* Sc + Lu system (two neutral atoms in free space), energies in the center-of-mass system, classical scattering by the repulsive branch of the lowest state identified: scalar-relativistic r²SCAN (remark: not checked against measurements) momentum transfer cross-section σ_mt at a collision energy of 100 eV 4.09 Å², momentum transfer cross-section σ_mt at a collision energy of 300 eV 2.57 Å², momentum transfer cross-section σ_mt at a collision energy of 1000 eV 1.42 Å², momentum transfer cross-section σ_mt at a collision energy of 3000 eV 0.754 Å²
* V + Ga system (two neutral atoms in free space), lowest electronic state found, head-on collision, vs. center-of-mass energy: scalar-relativistic CCSD(T) (remark: not checked against measurements) closest-approach distance at 3000 eV 0.3697 angstrom
* elementary step C2H4* + O* → CH2CH* + OH* on Ru(10-11): r²SCAN+rVV10//rev-vdW-DF2 (remark: the same calculation in rev-vdW-DF2 missed its lab check) transition-state energy relative to the separately adsorbed reactants 1.20 eV
* otherwise H-terminated Ge(110), reaction SiH3* + H* → SiH2* + H2(g) (elimination from an adsorbed fragment; the group's H leaves with the other site's H) at two bonded surface atoms (Ge-SiH3 and Ge-H), in-plane supercell area 1.36 nm²: r²SCAN+rVV10 (remark: other bonds change too) ZPE(separated products) − ZPE(initial state) -0.13 eV
* amorphous In-Ga-Zn oxide (In:Ga:Zn = 1:3:2), Zn atom (bonded to 3 O and 1 H; to 4 O without the defect; 1.93 Å from the defect) at an O vacancy holding two H (charge +2; as one H on metal and a hydroxyl; the missing O was bonded to 1 In, 1 Ga and 2 Zn; nearest metals Ga at 1.7 Å, Zn at 2.1 Å, Zn at 2.3 Å, In at 2.8 Å and Ga at 3.5 Å): r2SCAN meta-GGA (remark: not checked against measurements; a learned potential made the glass; without the cell's charged background, about 0.2 eV higher per unit of positive charge; with the core hole its sign may differ) initial-state zinc 1s core-electron binding energy minus its mean value in the film without defects 0.83 eV, initial-state Zn 1s core-level binding energy shift relative to the same atom in the defect-free structure 1.06 eV
* *SiBr2I → *SiBr2 + *I on C54-TiSi2(111) (Si-terminated): optB88-vdW//rev-vdW-DF2 (remark: not checked against measurements) reaction energy at infinite separation of the adsorbed species -0.14 eV
* gallium phosphide, interstitial P, charge -1, atom: P with 1 P at 2.12 Å and 2 Ga at 2.25 to 2.29 Å, part of the defect: HSE06 ΔSCF on r²SCAN geometries (remark: such values missed their lab check, which had only other elements) ΔE_B(P 2p) relative to the perfect crystal -1.39 eV
* gas-phase reaction SnCl3(NH2) → SnCl3 + NH2: PBE0-D3(BJ) initial-state Sn-N bond length for the ligand that is lost 1.997 angstrom, total Mayer-Wiberg bond order to the leaving ligand 0.87, relaxed force constant (1/compliance constant) of the scissile bond 282 N/m, net Bader charge on the leaving group in the reactant -0.45 e, vertical bond dissociation energy, electronic energy only 301 kJ/mol
* Mo-doped β-Ga2O3 (C2/m, 1.67% of Ga sites substituted, 6.3×10²⁰ cm⁻³), ordered neutral dopants, site CN = 6 (O neighbors), undoped-host lattice (r2SCAN), w/o SOC: TASK on r²SCAN geometries (remark: not checked against measurements) theoretical mean energy of the lowest majority-spin Mo d level in the gap (above the valence band edge) 2.46 eV, theoretical bottom of the lowest majority-spin Mo d level in the gap (above the valence band edge) 2.46 eV, theoretical top of the lowest majority-spin Mo d level in the gap (above the valence band edge) 2.46 eV, filling of the lowest majority-spin Mo d level in the gap 100 %, share on Mo of the lowest majority-spin Mo d level in the gap 82 %
* gas-phase reaction HiPr-amd → CH3CH(CH3)NHC(CH3)NCHCH3 + CH3, HiPr-amd: N,N'-diisopropylacetamidine: PBE0-D3(BJ) (remark: not checked against measurements) reaction enthalpy at 298 K 298.0 kJ/mol, Δ_rS(298 K, 1 bar) 176 J/(mol K)
* InCp adsorbed on α-cristobalite SiO2(101) with 4.9 single silanols per nm², associative (non-dissociative) adsorption at 0.61 nm⁻²: HSE06-D3//r²SCAN+rVV10 (remark: the same calculation in r2SCAN+rVV10 missed its lab check) electronic adsorption energy ΔE_ads, exothermic negative -0.68 eV
* amorphous mixed oxide of indium, gallium and zinc in the atomic proportions 1:1:4, Zn atom (bonded to 4 O at 1.93 to 2.06 Å), defect-free, melt-quenched sample 4: LAK on r²SCAN geometries (remark: such values missed their lab check; a learned potential made the glass) ⁶⁷Zn quadrupole coupling constant (C_Q) -19.8 MHz
* N_O in amorphous In-Ga-Zn-O (In:Ga:Zn = 2:1:3), O site with d(O–Ga) = 1.87 Å and d(O–Zn) = 1.97, 2.02, 2.20 Å in the defect-free cell: r2SCAN meta-GGA (remark: a learned potential made the glass; not checked against measurements, and a related check on crystals missed; the RPA puts such levels lower in energy; one site in one model) (+/-) thermodynamic transition level below the conduction band edge 0.57 eV
* Zr7As4 in C2/m, crystal structure from r²SCAN, cell edges b, c, a in order of increasing length: DFT (PBEsol) constant-mean-free-path ρλ (harmonic mean over the three principal axes) 27.8 ×10⁻¹⁶ Ω m²
* InGaZnO4 in P2/m, interstitial H next to interstitial O, with its cations ordered, net spin 1 μB at charge +2 and 0 μB at charge +1, in a metastable form at charge +1: HISS + one-dimensional multiphonon theory with HSE06 coupling (remark: the pair isn't bound at some charges; one vibration describes it poorly; such values missed their lab check badly, and real capture can be far faster) hole-capture cross section of the +1 charge state at 300 K, direct multiphonon process 2.4e-20 cm²
* the gas-phase dissociative electron attachment e⁻ + SnO(OH)2 → Sn(OH)2 + O⁻: B2GP-PLYP-D3(BJ)//ωB97X-D3(BJ) (remark: not checked against measurements) 0 K thermochemical threshold energy 0.99 eV
* amorphous In-Zn oxide (In:Zn = 1:3), O atom (bonded to 1 In and 3 Zn; 3.94 Å from the defect) at an O vacancy (charge 0; the missing O was bonded to 1 In and 3 Zn; nearest metals Zn at 1.7 Å, Zn at 1.9 Å, In at 2.2 Å, Zn at 2.4 Å and Zn at 3.1 Å): LAK on r²SCAN geometries (remark: such values missed their lab check; a learned potential made the glass; it may ionize in a larger cell) C_Q(¹⁷O) 1.42 MHz
* an isolated pair of neutral Sc and Bi atoms, lowest electronic state found: scalar-relativistic r²SCAN relative energy E_rel of the second-lowest vs. the lowest electronic configuration found at 0.45 Å 0.77 eV, relative energy E_rel of the second-lowest vs. the lowest electronic configuration found at 0.5 Å 0.36 eV, relative energy E_rel of the second-lowest vs. the lowest electronic configuration found at 0.8 Å 0.10 eV, relative energy E_rel of the second-lowest vs. the lowest electronic configuration found at 0.9 Å 0.65 eV, relative energy E_rel of the second-lowest vs. the lowest electronic configuration found at 1 Å 0.92 eV, relative energy E_rel of the second-lowest vs. the lowest electronic configuration found at 1.1 Å 0.88 eV
* fluorinated m-ZrO2(-111), F areal density 18.0 × 10¹⁴ cm⁻², reaction Zr* + 4 F* + 3 CH3OH(g) → Zr vacancy + ZrF(OCH3)3(g) + 3 HF(g) at a top Zr atom (originally bonded to already come out onto the surface, 6.4 Å from its site, and has 6 F), on a reconstructed surface, cell area 1.33 nm²: HSE06-D3(BJ)//r²SCAN+rVV10 (remark: r2SCAN+rVV10 missed its lab check on which materials etch; the surface has many rebuilt forms, and lower ones may exist; the surface is metastable, as it has a lower form) overall reaction energy per atom removed 3.66 eV
* MnP-type nickel monosilicide in Pnma, Ga at the Ni position neighboring a Ni vacancy defect, ground-state configuration along the migration path: RPBE (remark: a rival form or path lies close; not checked against measurements) relaxation volume ΔV_rel 2.4 Å3
* gaseous CHF2CF2CH2F⁺, doublet, cation of: 1,1,2,2,3-pentafluoropropane: ωB97X-D3(BJ) zero-point vibrational energy 1.751 eV
* the reaction Mo(NH)F5* + H* → Mo(NH)F4* + HF* on Mo/N-terminated β-Mo2N(001): RPBE//rev-vdW-DF2 (remark: this method puts whole depositions too far uphill) reaction energy at infinite separation of the adsorbed species -0.74 eV
* cubic indium oxide, In vacancy defect, In site surrounded by 6 O atoms averaging 2.19 Å away, m_tot(q = -1) = 0 μB, m_tot(q = -2) = 1 μB, q = -1 not in its ground-state configuration: r2SCAN meta-GGA (remark: one charge is never the lowest (negative U); a lower electronic state was found; less sure for a partly filled level; the host itself traps this carrier about as well; this method missed its lab check) (-/2-) thermodynamic transition level above the valence band edge 0.45 eV, (-/2-) thermodynamic transition level below the conduction band edge 1.22 eV
* gaseous InF(NH2), name: amidofluoroindium: binary-encounter-Bethe (BEB) theory on Hartree-Fock orbitals with an ωB97M-V threshold (remark: not checked against measurements) electron-impact ionization rate constant (Maxwellian EEDF, T_e = 2 eV) 2e-16 m³/s, electron-impact ionization rate constant (Maxwellian EEDF, T_e = 3 eV) 1.5e-15 m³/s, electron-impact ionization rate constant (Maxwellian EEDF, T_e = 5 eV) 8.8e-15 m³/s, electron-impact ionization rate constant (Maxwellian EEDF, T_e = 10 eV) 4.5e-14 m³/s
* C in Fd-3m, Cu on C's site, charge -1, 2 unpaired electrons, no free-carrier scattering, 1e20 defects/cm³: PBEsol (partly with r²SCAN force constants) + T-matrix and Boltzmann transport (remark: the same calculation in r2SCAN missed its lab check on dopants that give free carriers; leaves out scattering by the defect's spin or reorientation; rough, as its spin state depends on the k-points) κ_lat at 300 K with the defects modeled as pure mass disorder 643 W m-1 K-1, lattice thermal conductivity at 300 K with defect scattering from force-constant changes only 470 W m-1 K-1
* wurtzite-type AlN with indium substituted on 16.7% of the cation sites, (0001)-oriented film at +2% epitaxial strain, biaxial, one Al40In8N48 special quasirandom structure, uniform switching through the hexagonal layered (h-BN-type) phase: r²SCAN+rVV10 (remark: not checked against measurements) energy barrier to polarisation reversal, ΔE_b 367.4 meV per formula unit, ΔE(reversed − initial), same dopant site occupancy 0.2 meV per formula unit, spontaneous polarization P_s (half the switched charge along c) 121.4 μC/cm2
* IrO⁻ formation by electron attachment to gas-phase IrO2 with loss of a neutral oxygen atom: B2GP-PLYP-D3(BJ)//ωB97X-D3(BJ) (remark: not checked against measurements) 0 K thermochemical threshold energy 3.76 eV
* amorphous mixed oxide of indium, gallium and zinc in the atomic proportions 1:2:1, O atom (bonded to 3 Ga; 2.59 Å from the defect) at an O vacancy (charge 0; the missing O was bonded to 3 Ga; nearest metals Ga at 1.6 Å, Ga at 1.6 Å, Ga at 2.4 Å, Ga at 3.2 Å and Zn at 3.4 Å): LAK on r²SCAN geometries (remark: such values missed their lab check; a learned potential made the glass) C_Q(¹⁷O) 4.71 MHz
* clean RuAl(110), surface Al atom (bonded to 6 Ru and 4 Al; level with the surface's top heavy atom; one of 8 alike): r²SCAN on r²SCAN+rVV10 geometries Bader effective charge of aluminum in the ground state 1.64 e, Bader charge on core-ionised Al, counting the hole's positive charge 0.26 e
* intralayer S interstitial in free-standing monolayer 2H-MoS2: HSE06 hybrid DFT (remark: a charge is only barely stable) thermodynamically stable charge state with the Fermi level at mid-gap 0.00 e, most positive thermodynamically stable charge 2 e, lowest accessible stable charge state q -1 e
* single-atom Au adsorbate on the S face of unsupported Janus 2H WSSe monolayer: HSE06 hybrid DFT (remark: such sites, shapes and spins missed their lab check) net spin magnetic moment (q = +1) 0.0 Bohr magnetons, d_NN(Au–S), q = +1 2.26 angstrom, Δz of Au above the outermost atomic plane (q = +1) 2.20 angstrom, q_Bader(Au), charge state +1 0.33 e, net spin magnetic moment (q = 0) 1 Bohr magnetons, d_NN(Au–S), q = 0 2.39 angstrom
* single Mo adatom on substrate-free graphene with a Stone-Wales defect, at the relaxed adatom position: r²SCAN+rVV10 (remark: this method missed its lab check) distance from the sheet's mid-plane 1.32 angstrom